{"formula": "Ga2Na2OSe3", "sg": "C2, monoclinic", "case": "+1% strain along [010], no Poisson relaxation", "xc": "PBEsol", "remark": "without LO-TO splitting", "highest zone-center phonon [cm⁻¹]": 602}
{"formula": "PtTi2ZrO", "sg": "I4/mcm, tetragonal", "xc": "SevenNet-l3i5 (machine-learned potential)", "lowest optical phonon at the zone centre (negative if imaginary) [cm⁻¹]": -30.91}
{"formula": "AlMo2VN4", "sg": "P3m1, trigonal", "xc": "PBEsol", "lowest optical phonon at the zone centre (negative if imaginary) [cm⁻¹]": 82.00}
{"formula": "InCd2KTe2Se2", "sg": "Fmm2, orthorhombic", "xc": "MS1", "remark": "doubtful: the cell and its end members may not have kept one structure", "energy of mixing from KCd2InSe4 and KCd2InTe4 in the I-42m structure [meV/atom]": -2.857}
{"formula": "Ir2Ni2GeSi", "sg": "P4mm", "xc": "HSE06", "computed band gap [eV]": 0.00}
{"formula": "Ag6As2O6SeS", "sg": "R3, rhombohedral", "xc": "PBEsol", "formation energy [eV per atom]": -0.31}
{"formula": "VInO4", "sg": "F-43m, cubic", "case": "fixed InTaO4 cell", "xc": "SevenNet-0 (machine-learned potential)", "lowest optical phonon at the zone centre (negative if imaginary) [cm⁻¹]": 118.9}
{"formula": "Y3Mg5", "sg": "I4/mmm, tetragonal", "case": "fixed Mg5Sc3 cell", "xc": "r2SCAN", "density of states within about 0.2 eV of the Fermi level [states/eV per atom]": 0.673}
{"formula": "WTaAs2", "sg": "Imm2, orthorhombic", "xc": "LDA (VWN)", "density of states within about 0.2 eV of the Fermi level [states/eV per atom]": 0.378, "mean Fermi velocity [10⁵ m/s]": 4.748}
{"formula": "In2GaNaCl6", "sg": "R-3, rhombohedral", "xc": "optB88-vdW", "hole mass (harmonic mean over directions) [m_e]": 1.184}
{"formula": "LaFeGe3", "sg": "I4mm", "case": "-1.5% biaxial strain in the (001) plane", "xc": "r2SCAN", "density of states within about 0.2 eV of the Fermi level [states/eV per atom]": 0.464, "energy relative to the unstrained cell [meV/atom]": 5.435, "mean in-plane stress, positive in tension [GPa]": -3.190}
{"formula": "TiPtCu2", "sg": "P4/mmm", "case": "on the lattice of HfPtCu2", "xc": "SevenNet-l3i5 (machine-learned potential)", "remark": "without LO-TO splitting", "highest zone-center phonon [cm⁻¹]": 117}